DFT results

Compound & Symmetry & Case & Functional & Result \\
\hline
hexagonal Ge$_3$Si$_3$N$_8$ & P$\bar{6}$, #174 & $\mathrm{In_{Si}}$ defect, 1 out of 6 & GGA-PBEsol & lattice parameter along the a axis 7.973 Å; lattice constant c 3.041 Å; avg. dopant–NN distance (4 neighbors) 2.031 Å; change in cell volume per atom 4.956 % \\
trigonal SnTiS$_4$ & P$\bar{3}$m1, #164 & biaxially strained by -1.2% in the (0001) plane & PBE+D3(BJ) & lattice parameter along the a axis 3.488 Å; lattice constant c 11.44 Å \\